Calculated properties

BeZn8In7P8S8 (R3m) / B3LYP / theoretical band gap: 0.00 eV
orthorhombic Ba2YGaTe5 (Cmc2_1) / r²SCAN+rVV10 / density: 5.56 g/cm³ / energy above competing phases: 0 meV/atom / cohesive energy: 4.24 eV/atom